Calculated properties

hexagonal MnAs(10-11) on a GaSe(0001) [P6<sub>3</sub>/mmc] substrate was studied in r2SCAN+rVV10 with HSE06 band edges (remark: this method failed a lab check: a barrier's change between two metals on one substrate), where its n-type barrier height equals 1.26 eV and its p-type barrier height equals 0.531 eV.
Within r2SCAN+rVV10 with HSE06 band edges, antifluorite-structured Li<sub>2</sub>O(111) with an Ir(111) overlayer is found to have an n-type barrier height of 5.32 eV.
Tl/InGaAs<sub>2</sub>(001) was studied in r2SCAN with HSE06 band edges (remark: this method failed a lab check: a barrier's change between two contacts on one III–V crystal; this method failed a lab check: a barrier's change between two nitrides or other such compounds on Si or Ge), where its n-type barrier height equals -0.0330 eV and its p-type barrier height equals 0.552 eV.
Within r2SCAN with HSE06 band edges, Dy/In<sub>2</sub>AsP(110) (remark: this method failed a lab check: a barrier's change between two contacts on one III–V crystal; this method failed a lab check: a barrier's change between two nitrides or other such compounds on Si or Ge; 4f levels left out) is found to have an n-type barrier height of -0.188 eV and a p-type barrier height of 0.939 eV.
cubic Cu<sub>3</sub>Au(100) on a cubic ScN(100) substrate was studied in r2SCAN+rVV10 with HSE06 band edges (remark: this method failed a lab check: a barrier's change between two metals on one substrate), where its n-type barrier height equals 0.0478 eV and its p-type barrier height equals 0.876 eV.
Within r2SCAN with hybrid band edges, the a-Nb<sub>2</sub>Ti<sub>2</sub>O<sub>9</sub>/4H-SiC interface (remark: a learned potential made the glass; this method failed a lab check: barrier for electrons) is found to have a conduction band offset ΔE<sub>c</sub> (positive if lower in 4H-SiC) of -0.139 eV.
PdSi/Si(111) was studied in r2SCAN with HSE06 band edges, where its n-type barrier height equals 0.601 eV and its p-type barrier height equals 0.518 eV.
fcc Pt(100) on a trigonal Pr<sub>2</sub>O<sub>2</sub>S(01-11) substrate was studied in r2SCAN+rVV10 with HSE06 band edges (remark: this method failed a lab check: a barrier's change between two metals on one substrate; 4f levels left out), where its n-type barrier height equals 1.79 eV and its p-type barrier height equals 2.08 eV.
cubic LaSe(100) on a trigonal SrMg<sub>2</sub>N<sub>2</sub>(0001) substrate was studied in r2SCAN+rVV10 with HSE06 band edges (remark: this method failed a lab check: a barrier's change between two metals on one substrate), where its n-type barrier height equals 0.412 eV and its p-type barrier height equals 2.53 eV.
Within r2SCAN+rVV10 with HSE06 band edges, cubic RuAl(100) on a rhombohedral NaInS<sub>2</sub>(10-14) substrate (remark: this method failed a lab check: a barrier's change between two metals on one substrate) is found to have an n-type barrier height of 0.392 eV and a p-type barrier height of 2.41 eV.
Within r2SCAN+rVV10 with HSE06 band edges, hexagonal C(0001) on a monoclinic Zn<sub>2</sub>V<sub>2</sub>O<sub>7</sub>(110) substrate (remark: this method failed a lab check: a barrier's change between two metals on one substrate) is found to have an n-type barrier height of 0.438 eV and a p-type barrier height of 3.01 eV.
Within r2SCAN+rVV10 with HSE06 band edges, bixbyite-structured Sc<sub>2</sub>O<sub>3</sub>(110) with an Ag(111) overlayer is found to have an n-type barrier height of 2.69 eV.
Fm-3m Al(111) on I4/mmm CsAuCl3(112) was studied in r2SCAN+rVV10 with HSE06 band edges (remark: this method failed a lab check: a barrier's change between two metals on one substrate), where its n-type barrier height equals -0.000940 eV and its p-type barrier height equals 0.840 eV.
Within r2SCAN+rVV10 with HSE06 band edges, Pm-3m MgPd(110) on I-42d SiO2(101) (remark: this method failed a lab check: a barrier's change between two metals on one substrate) is found to have an n-type barrier height of 2.53 eV and a p-type barrier height of 5.30 eV.
tetragonal TiAl(110) on an orthorhombic InGaN<sub>2</sub>(100) [wurtzite (11-20)] substrate was studied in r2SCAN+rVV10 with HSE06 band edges (remark: this method failed a lab check: a barrier's change between two metals on one substrate), where its n-type barrier height equals -0.340 eV and its p-type barrier height equals 1.93 eV.
Fm-3m Ag(110) on I222 Ag2BaSnS4(001), fit 2 was studied in r2SCAN+rVV10 with HSE06 band edges (remark: this method failed a lab check: a barrier's change between two metals on one substrate), where its n-type barrier height equals 0.634 eV and its p-type barrier height equals 0.686 eV.